{"compound": "rhombohedral diantimony tritelluride", "method": "the single-layer tool (HSE06, on r2SCAN+D4's structure)", "HSE06 energy gap of a single layer in vacuum [eV]": 1.08}
{"compound": "ZrTeS", "space_group": "P3m1", "method": "the single-layer tool (HSE06, on r2SCAN+rVV10's structure)", "HSE06 energy gap of a single layer in vacuum [eV]": 0.43}
{"compound": "ScInTe3", "space_group": "Cmc21", "method": "HSE06", "HSE06 energy gap of a single layer in vacuum [eV]": 1.15}
{"compound": "germanium(II) selenide", "space_group": "Cmcm", "method": "the single-layer tool (HSE06, on r2SCAN+D4's structure)", "HSE06 energy gap of a single layer in vacuum [eV]": 1.31}
{"compound": "Bi2Te2S", "space_group": "R-3m", "method": "the single-layer tool (HSE06, on r2SCAN+D3's structure)", "HSE06 energy gap of a single layer in vacuum [eV]": 1.43}
{"compound": "ZnIn2TeS3", "space_group": "P2/m", "method": "the single-layer tool (HSE06, on r2SCAN+rVV10's structure)", "HSE06 energy gap of a single layer in vacuum [eV]": 1.80}
{"compound": "Sb2Te2S", "space_group": "R-3m", "method": "the single-layer tool (HSE06, on r2SCAN+D4's structure)", "HSE06 energy gap of a single layer in vacuum [eV]": 1.14}
{"compound": "monoclinic As2Se3", "space_group": "P21/c", "method": "the single-layer tool (HSE06, on r2SCAN+D4's structure)", "HSE06 energy gap of a single layer in vacuum [eV]": 2.62}
{"compound": "InSbTe3", "space_group": "R3m", "method": "HSE06", "HSE06 energy gap of a single layer in vacuum [eV]": 0.67}
{"compound": "stannous sulfide", "space_group": "Pnma", "method": "HSE06", "HSE06 energy gap of a single layer in vacuum [eV]": 2.07}
{"compound": "Sb2AsSe2", "space_group": "C2/m", "method": "the single-layer tool (HSE06, on r2SCAN+D4's structure)", "HSE06 energy gap of a single layer in vacuum [eV]": 1.25}
{"compound": "SbSe2", "space_group": "C2/m", "system": "orbitals: Sb Se", "method": "the single-layer tool (HSE06, on r2SCAN+D3's structure)", "HSE06 energy gap of a single layer in vacuum [eV]": 1.70}